DFT results

| Compound | Space group | Functional | net magnetization [Bohr magnetons per atom] |
|---|---|---|---|
| AuNiCa2N | P4/mmm, tetragonal | r2SCAN | 0.00 |
| IrCoCrV | Pmmm, orthorhombic | r2SCAN | 0.00 |
| Ni12CoV3 | P4/mmm, tetragonal | r2SCAN | 0.10 |
| VMnRb2F6 | Fm-3m, cubic | r²SCAN+U | 0.20 |
| C32H22CuF2N6S4 | C2/m, monoclinic | r²SCAN+rVV10 | 0.01 |
| PuCe5P6 | C2/m, monoclinic | r2SCAN | 0.00 |
| FePd3Zn2 | P4/mmm | r2SCAN | 0.00 |
| Sc3BrCl7 | Cm, monoclinic | r²SCAN+rVV10 | 0.09 |
| FeUH6 | C2/m, monoclinic | r2SCAN | 0.25 |
| Sr2Y4Cu2Fe2O13 | C2/c | r²SCAN+U | 0.00 |
| Al8Ir4Fe3 | Pm-3m, cubic | r2SCAN | 0.00 |
| CrAlMg14O16 | Pmmm, orthorhombic | r²SCAN+U | 0.00 |